AlCo2Ta2Sb (I-42d, #122), (1 1 0) slab, 4.1 Å film; SevenNet-l3i5 (machine-learned potential); E_surf 1.66 J/m^2
Pt5Rh (Cmmm, #65), (1 0 0) slab, 5.8 Å film; r²SCAN; E_surf 2.14 J/m^2
PtCu (I41/amd), (001) surface, 15.2 Å film; TM (remark: doubtful: it includes the strain energy of another functional's geometry); E_surf 2.34 J/m^2
GdNaSe2 (R-3m, #166), (11-20) slab, 6.2 Å film; HSE (remark: doubtful: it includes the strain energy of another functional's geometry); E_surf 0.82 J/m^2